bare Ru(0001) surface, reaction [C6H15O3Si]* + Ru(PhEt)(Et-chd) → [C6H15O3Si]Ru(PhEt)* + Et-chd (Ru(PhEt)(Et-chd) = (1-ethyl-1,4-cyclohexadiene)(ethylbenzene)ruthenium) at a full inhibitor layer of trimethoxy(propyl)silane (bound by Si(nPr)(OMe)3 → SiC6H15O3* + ½ H2; 1.9 per nm²), 10 Pa gas pressure, 1.57 nm² cell
functional: transition-state theory on optB88-vdW//r²SCAN+rVV10
remark: not checked against measurements; a spectator ligand has slipped on or left its metal; from a constrained structure, not a true saddle; the products lie above the transition state; with estimated vibrations
common logarithm of the net per-site reaction rate in s⁻¹ at 150 °C, competition from other reactions ignored: -19.1
common logarithm of the net per-site reaction rate in s⁻¹ at 250 °C, competition from other reactions ignored: -14.7
common logarithm of the net per-site reaction rate in s⁻¹ at 350 °C, competition from other reactions ignored: -11.7

2×1 reconstruction of the Si<sub>0.5</sub>Ge<sub>0.5</sub> (100) surface terminated with one hydrogen per dimerized atom, reaction Si-H* + RuO4 → Si-(RuO4·H)*, 1.22 nm² supercell
functional: HSE06-D3(BJ)//r²SCAN+rVV10
remark: r2SCAN+rVV10 missed its lab check on barriers; a lower, reacted state exists; its electronic state is in doubt; one random arrangement of the alloy
transition-state energy relative to the adsorbed state: 0.09 eV

bare Cu(111) surface, reaction AlH3(NMe3) → AlH3* + NMe3* (AlH3(NMe3) = trihydrido(trimethylamine)aluminium) at a full inhibitor layer of aniline (bound by aniline → C6H6N* + ½ H2; 5.4 per nm²), less one molecule per cell,, 1.48 nm² supercell
functional: r²SCAN+rVV10
remark: includes a rearrangement of the surface
Bader atomic charge of the Al atom taking part in the reaction, at the transition state: 2.38 e
Bader atomic charge of the N atom taking part in the reaction, at the transition state: -1.12 e

amorphous TiO<sub>2</sub> with 4.1×10¹⁴ OH/cm², reaction O-[C3H9Si]* + TiCl4 → O-TiCl3* + [C3H9Si]Cl at a full inhibitor layer of (dimethylamino)trimethylsilane (bound by SiMe3(NMe2) + H* → SiC3H9* + C2H7N; 3.4 per nm²), 1.46 nm² supercell
functional: optB88-vdW//r²SCAN+rVV10
remark: not checked against measurements; one patch of a glass that a learned potential made
apparent barrier (transition state vs. separated reactants): 0.33 eV
transition-state energy relative to the adsorbed state: 1.32 eV
adsorbed-product state energy with respect to the isolated reactants: -0.92 eV
reaction energy to the fully separated products, referenced to the separated reactants: -0.33 eV

TiN(100) (clean surface), reaction Co(CO)3(NO) → O* + C3CoNO3* at a full inhibitor layer of aniline (bound by aniline → C6H6N* + ½ H2; 4.5 per nm²), 10 Pa gas pressure, 1.78 nm² cell
functional: transition-state theory on rev-vdW-DF2//r²SCAN+rVV10
remark: not checked against measurements; with estimated vibrations
common logarithm of the net per-site reaction rate in s⁻¹ at 150 °C, competition from other reactions ignored: -28.9
common logarithm of the net per-site reaction rate in s⁻¹ at 250 °C, competition from other reactions ignored: -23.8
common logarithm of the net per-site reaction rate in s⁻¹ at 350 °C, competition from other reactions ignored: -20.8

bare W(110) surface, reaction C5H7N2* + H2O → IMe + OH* at a full inhibitor layer of 1,3-dimethylimidazol-2-ylidene (bound by IMe → C5H7N2* + ½ H2; 3.4 per nm²), 1.48 nm² supercell
functional: RPBE//r²SCAN+rVV10
remark: r2SCAN+rVV10 missed its lab check on layers' densities and losses
overall reaction energy, separated reactants to separated products (annealed surface): -1.06 eV

amorphous HfO<sub>2</sub> with 6.7×10¹⁴ OH/cm², ZrCl4 adsorbed on a full inhibitor layer of (dimethylamino)trimethylsilane (bound by SiMe3(NMe2) + H* → SiC3H9* + C2H7N; 2.5 per nm²), less one molecule per cell,, 10 Pa gas pressure, 1.19 nm² cell
functional: transition-state theory on r²SCAN+rVV10
remark: not checked against measurements; one patch of a glass that a learned potential made; with estimated vibrations
log10(equilibrium coverage) of the molecularly adsorbed species at 250 °C, as a fraction of sites and with reactions neglected: 0.0

β-Si<sub>3</sub>N<sub>4</sub>(0001) terminated with 6.0 Cl/nm² and 6.0 NH/nm², reaction Ru(tmm)(CO)3 → Ru(tmm)(CO)2* + CO (Ru(tmm)(CO)3 = tricarbonyl(trimethylenemethane)ruthenium), 10 Pa gas pressure, 1.50 nm² cell
functional: transition-state theory on optB88-vdW//r²SCAN+rVV10
remark: r2SCAN+rVV10 missed its lab check on sticking probabilities
Arrhenius activation energy of the surface reaction starting from the adsorbed state at 250 °C: 1.72 eV
log10 k<sub>fwd</sub> (k<sub>fwd</sub> in s⁻¹, adsorbed reactant) at 250 °C: -2.9
log10 of the reverse rate constant in s⁻¹ at 250 °C: 9.8
log10 of the reaction probability at 250 °C: -16.1

Ru(0001), with a quarter layer of O in hcp hollows (2×2) versus amorphous SiO2 with 4.1 OH per nm², initial uptake of methoxo(methyl)bis(methylcyclopentadienyl)hafnium with no inhibitor, precursor at 10 Pa
functional: transition-state theory on r²SCAN+rVV10 (no better than guessing on published processes)
remark: this method missed its lab check on sticking probabilities; first steps on ideal surfaces, not a film's selectivity; one patch of a glass that a learned potential made; the reference surface relaxed to a lower form; the slab has a lower form; this approach missed its lab check on selectivity
decimal logarithm of the uptake-rate ratio O-covered Ru : SiO<sub>2</sub> at 150 °C: 0.1
decimal logarithm of the uptake-rate ratio O-covered Ru : SiO<sub>2</sub> at 250 °C: 0.8
decimal logarithm of the uptake-rate ratio O-covered Ru : SiO<sub>2</sub> at 350 °C: 1.8

amorphous SiO2 with 4.1 OH per nm², reaction O-[C3H9Si]* + GaMe3 → O-GaMe2* + [C3H9Si]Me (GaMe3 = trimethylgallium) at a full inhibitor layer of (dimethylamino)trimethylsilane (bound by SiMe3(NMe2) + H* → SiC3H9* + C2H7N; 2.8 per nm²), less one molecule per cell,, 1.45 nm² cell, gas at 10 Pa
functional: transition-state theory on HSE06-D3(BJ)//r²SCAN+rVV10
remark: not checked against measurements; includes a rearrangement of the surface; one patch of a glass that a learned potential made; the slab has a lower form; with estimated vibrations
common logarithm of the net per-site reaction rate in s⁻¹ at 150 °C, competition from other reactions ignored: -22.9
common logarithm of the net per-site reaction rate in s⁻¹ at 250 °C, competition from other reactions ignored: -18.9
common logarithm of the net per-site reaction rate in s⁻¹ at 350 °C, competition from other reactions ignored: -16.2

native oxide of Co metal (wurtzite CoO(0001) model, 5.7 bridging OH groups per nm²), H2O adsorbed on a full inhibitor layer of ethanol (bound by EtOH + OH* → C2H5O* + H2O; 5.7 per nm²), 1.40 nm² supercell
functional: transition-state theory on HSE06-D3(BJ)//r²SCAN+rVV10
remark: r2SCAN+rVV10 missed its lab check on layers' densities and losses; includes a rearrangement of the surface; the reference surface relaxed to a lower form
activation energy of non-dissociative desorption at 250 °C (Arrhenius): 0.70 eV
log10(k<sub>des</sub>/s⁻¹) for molecular desorption at 150 °C: 9.2
log10(k<sub>des</sub>/s⁻¹) for molecular desorption at 250 °C: 10.8
log10(k<sub>des</sub>/s⁻¹) for molecular desorption at 350 °C: 11.8
log10(k<sub>des</sub>/s⁻¹) for molecular desorption at 450 °C: 12.6

bare cubic TaN(100), distorted, reaction HfCp2Cl2 → C10H9Cl2Hf* + H* (by C-H scission, with the H going to the surface's N; HfCp2Cl2 = dichlorobis(cyclopentadienyl)hafnium), 1.54 nm² supercell
functional: r²SCAN+rVV10
remark: not checked against measurements; a structure isn't fully relaxed; the ideal slab's distortion is peculiar to this cell
reaction energy to the adsorbed products relative to the separated reactants (annealed surface): -2.40 eV